Computed values

Compound	Space group	Case	Theory	Energy of formation [eV/atom]
Be8 Cu3 Mo1	P3m1, No. 156	-	r2SCAN	-0.1
I1 Ir2 La2	P6̄m2, No. 187	-	r2SCAN	-1.1
Br1 F6 Li3	Cm, No. 8	-	HSE06	-2.1
Ce1 K1 Na1 O6 Te1	C2, No. 5	nonmagnetic calculation	r2SCAN+rVV10	-2.1
Cs1 Mn1 Sb1	P4/nmm, No. 129	-	r2SCAN+rVV10	-0.5
As1 I1 Sn1	P3m1, No. 156	-	r2SCAN+rVV10	-0.2
Ga2 Ge2 Sr1	P3̄m1, No. 164	-	r2SCAN	-0.4
eta-Ti₃N₂	R3̄m, No. 166	-	r2SCAN	-1.7
F4 Rb2 S1 Zr1	Immm, No. 71	-	r2SCAN+rVV10	-3.2
S4 Tl2 Zn1	I4̄, No. 82	-	r2SCAN+rVV10	-0.4
Cu1 O4 Tm2	I4/mmm, No. 139	-	r2SCAN	-3.0
C14 VBe₂	-	-	r2SCAN	-0.2
C1 N1 Nb1 O3	Cm, No. 8	-	rev-vdW-DF2	-1.6
Ba1 Bi1 In1	P3m1, No. 156	-	r2SCAN	-0.8
Ac1 La2 Np1 O8	C2/c, No. 15	-	r2SCAN	-3.4
Cs2 F4 Sn1	Cmcm, No. 63	-	r2SCAN	-2.7